DFT results

compound, space group, case, theory, remark, result
S1 Sn1 U1, No. 129, -, rVV10, -, atomic volume 23.7 A^3/atom
In1 Na1 Se2, No. 122, on the lattice of NaInS2, DFT (PBEsol), -, hole conductivity effective mass (directional harmonic mean) 0.438 mₑ
AuAgBr5, C2/m, "+1.6% biaxial strain in the (100) plane, other dimensions held", HSE06+D3(BJ), "doubtful: the k-mesh, or the interpolation on it, may be too coarse", density of states within about 0.2 eV of the Fermi energy 0.074 states/eV per atom
MAX-phase Ti₂GaN, -, +1.5% uniaxial strain along [0001], DFT (LDA), -, density of states within about 0.2 eV of the Fermi energy 0.416 states/eV per atom
Al2 Co4 Ge1 Si3, No. 8, at 10 GPa, DFT (r2SCAN), -, density of states within about 0.2 eV of the Fermi energy 0.272 states/eV per atom
Ga2 Mn5 Pb1, No. 119, -, PBEsol+DMFT, not the ground state, theoretical VBM–CBM gap 0.00 eV
Sc6 Se1 Sn3 Te11, No. 8, -, r²SCAN+rVV10, -, atomic volume 30.5 A^3/atom
La1 Pb1 Zr2, No. 63, -, DFT (r2SCAN), -, θD^el 222.0 K
Br2 Cl4 Hf3, No. 156, -0.75% biaxial strain in the (0001) plane, HSE06+D3, -, theoretical direct band gap 2.118 eV; hole conductivity effective mass (directional harmonic mean) 0.517 mₑ; E_strained − E_unstrained 1.582 meV atom⁻¹; avg. in-plane stress (+ = tension) -1.372 GPa
Ag2 Cd1 Ge1 S1 Te3, No. 8, Cm order with 67% unlike pairs, hybrid DFT (HSE06), -, theoretical VBM–CBM gap 0.70 eV
Ag2 F4 O2 Ru1, No. 12, -, DFT (r2SCAN), -, atomic volume 14.6 A^3/atom
Fe1 Ir1 Si2 Y1, No. 119, "+2% biaxial strain in the (001) plane, other dimensions held", HISS+SOC, -, density of states within about 0.2 eV of the Fermi energy 0.260 states/eV per atom; E_strained − E_unstrained 16.19 meV atom⁻¹; avg. in-plane stress (+ = tension) 8.049 GPa
Al1 In1 Pd2 Ta2, No. 115, -, DFT (PBEsol), -, "elastic constant C33 235.8 GPa; elastic constant C44 78.09 GPa; Poisson's ratio (Hill) 0.316; speed of sound (longitudinal, polycrystalline) 4.888 km/s; S-wave velocity of the polycrystalline material 2.537 km/s; θD^el 318.8 K"
Ag2 As2 Ba1 Ca1, No. 164, -0.75% uniaxial strain along [11-20], BEEF-vdW, -, E_strained − E_unstrained 0.350 meV atom⁻¹; stress along the uniaxial loading direction (positive for tension) -0.573 GPa
Li7 O6 Sb1, No. 146, -, mBJ, doubtful, hole conductivity effective mass (directional harmonic mean) 7.569 mₑ
Li2MnTeO6, R3, spins parallel, DFT (r2SCAN), -, maximum local spin moment 2.793 μ_B